Simulation summary

V2O5 (space group P4/n) by r2SCAN+U+rVV10 => exfoliation energy 33.9 meV/Å²
moncheite (platinum ditelluride) by r2SCAN+D4 => exfoliation energy 23.2 meV/Å², exfoliation energy excluding the vdW contribution 6 meV/Å²
uranyl sulfate (space group P2_1/c, #14) by r2SCAN+rVV10 => exfoliation energy 12.3 meV/Å², exfoliation energy excluding the vdW contribution 1.3 meV/Å²
Si2O3S (space group C2/m, #12) by r2SCAN+rVV10 => exfoliation energy 6.8 meV/Å²
Co2NS4 (space group Pca2_1, #29) by r2SCAN+rVV10 => exfoliation energy 14.7 meV/Å², exfoliation energy excluding the vdW contribution 0.70 meV/Å²
CoMoTeO6 (space group P21212) by r2SCAN+U+rVV10 => exfoliation energy 34.2 meV/Å²
Ge3Te4 (space group R-3m) by r2SCAN+rVV10 => exfoliation energy 23.5 meV/Å², exfoliation energy excluding the vdW contribution 6.9 meV/Å²
ZnNiP2S6 (space group Cc, #9) by r2SCAN+rVV10 => exfoliation energy 17.4 meV/Å²
tantalum sulfide (Ta5S8) (space group C2/m, #12) by r2SCAN+rVV10 => exfoliation energy 27.0 meV/Å², exfoliation energy excluding the vdW contribution 5.4 meV/Å²
Ca4Ag4Bi4Ge4(OH)3Se14Cl (space group P21/m) by r2SCAN+rVV10 => exfoliation energy 32.1 meV/Å², isolated-layer ionization energy IE (work function if metallic) 3.43 eV, areal magnetization of an isolated monolayer 0 μB per nm², computed monolayer Eg,dir − Eg 0.19 eV, computed Eg(monolayer) − Eg(bulk) 0.00 eV
KBaO(OH) (space group Cmcm, #63) by r2SCAN+rVV10 => exfoliation energy 20.8 meV/Å²
Nb2SiS4F3 (space group R3m, #160) by vdW-DF3-opt2 => exfoliation energy 7.3 meV/Å²